Relaxed structures from a DFT study of these cases:
- cleavage on the (111) plane of IrAl (Pm-3m)
- the (111) surface of IrAl (Pm-3m)

They can include metastable forms, forms that only their symmetry keeps from distorting, and reference structures, such as a clean host or a free molecule. Many lattices were held, and may come from another functional. Learned potentials proposed many of the starting structures, and made any amorphous part.

A slab (9 Al and 9 Ir atoms), relaxed in r2SCAN with the first 4 atoms held:
18
Lattice="4.2302 0 0 2.1151 3.6635 0 0 0 27.2" pbc="T T F"
Al 4.23 0 12.294
Ir 4.23 2.442 13.158
Al 2.115 1.221 14.021
Ir 4.23 0 14.885
Ir 2.115 1.221 6.475
Al 4.23 0 7.049
Ir 4.23 2.442 8.032
Al 2.115 1.221 8.86
Ir 4.23 0 9.738
Al 4.23 2.442 10.546
Ir 2.115 1.221 11.452
Al 4.23 2.442 15.753
Ir 2.115 1.221 16.581
Al 4.23 0 17.505
Ir 4.23 2.442 18.254
Al 2.115 1.221 19.406
Ir 4.23 0 19.986
Al 4.23 2.442 20.859

A slab (18 Al and 18 Ir atoms), relaxed in r2SCAN with the first 8 atoms held:
36
Lattice="4.2302 0 0 0 7.3269 0 0 0 27.2" pbc="T T F"
Al 0 0 12.294
Al 2.115 3.663 12.294
Ir 0 2.442 13.158
Ir 2.115 6.106 13.158
Al 2.115 1.221 14.021
Al 0 4.885 14.021
Ir 0 0 14.885
Ir 2.115 3.663 14.885
Ir 2.115 1.221 6.475
Ir 0 4.885 6.475
Al 0 0 7.047
Al 2.115 3.663 7.047
Ir 0 2.442 8.032
Ir 2.115 6.106 8.032
Al 2.115 1.221 8.86
Al 0 4.885 8.86
Ir 0 0 9.737
Ir 2.115 3.663 9.737
Al 0 2.442 10.546
Al 2.115 6.106 10.546
Ir 2.115 1.221 11.452
Ir 0 4.885 11.452
Al 0 2.442 15.753
Al 2.115 6.106 15.753
Ir 2.115 1.221 16.581
Ir 0 4.885 16.581
Al 0 0 17.505
Al 2.115 3.663 17.505
Ir 0 2.442 18.254
Ir 2.115 6.106 18.254
Al 2.115 1.221 19.408
Al 0 4.885 19.408
Ir 0 0 19.986
Ir 2.115 3.663 19.986
Al 0 2.442 20.859
Al 2.115 6.106 20.859

A slab (18 Al and 18 Ir atoms), relaxed in r2SCAN with the first 10 atoms held:
36
Lattice="4.2302 0 0 0 7.3269 0 0 0 28" pbc="T T F"
Al 0 0 12.294
Al 2.115 3.663 12.294
Ir 0 2.442 13.157
Ir 2.115 6.105 13.157
Al 2.115 1.221 14.021
Al 0 4.884 14.021
Ir 0 0 14.884
Ir 2.115 3.663 14.884
Al 0 2.442 15.748
Al 2.115 6.105 15.748
Ir 2.115 1.23 6.533
Al 2.115 3.685 7.127
Al 0 7.275 7.055
Ir 0 2.47 8.02
Ir 2.115 6.08 8.026
Al 0 4.884 8.647
Al 2.115 1.225 8.898
Ir 2.115 3.671 9.748
Ir 0 7.31 9.773
Al 0 2.448 10.526
Al 2.115 6.095 10.54
Ir 0 4.876 11.447
Ir 2.115 1.225 11.469
Ir 2.115 1.217 16.573
Ir 0 4.893 16.594
Al 2.115 3.674 17.501
Al 0 7.321 17.515
Ir 0 2.458 18.269
Ir 2.115 6.097 18.293
Al 2.115 1.217 19.144
Al 0 4.884 19.394
Ir 2.115 3.688 20.015
Ir 0 7.298 20.021
Al 2.115 6.084 20.914
Al 0 2.493 20.986
Ir 2.115 1.212 21.508

A slab (18 Al and 18 Ir atoms, net moment 0.7 μB), relaxed in r2SCAN with the first 10 atoms held:
36
Lattice="4.2302 0 0 0 7.3269 0 0 0 28" pbc="T T F"
Al 0 0 12.294
Al 2.115 3.663 12.294
Ir 0 2.442 13.157
Ir 2.115 6.105 13.157
Al 2.115 1.221 14.021
Al 0 4.884 14.021
Ir 0 0 14.884
Ir 2.115 3.663 14.884
Al 0 2.442 15.748
Al 2.115 6.105 15.748
Ir 2.115 1.232 6.535
Al 2.115 3.686 7.129
Al 0 7.278 7.057
Ir 0 2.473 8.023
Ir 2.115 6.082 8.028
Al 0 4.886 8.649
Al 2.115 1.226 8.899
Ir 2.115 3.672 9.75
Ir 0 7.312 9.774
Al 0 2.449 10.528
Al 2.115 6.095 10.541
Ir 0 4.877 11.448
Ir 2.115 1.225 11.47
Ir 2.115 1.217 16.572
Ir 0 4.892 16.593
Al 2.115 3.673 17.5
Al 0 7.32 17.514
Ir 0 2.457 18.267
Ir 2.115 6.096 18.291
Al 2.115 1.215 19.142
Al 0 4.883 19.392
Ir 2.115 3.687 20.013
Ir 0 7.296 20.018
Al 2.115 6.082 20.912
Al 0 2.491 20.984
Ir 2.115 1.209 21.506
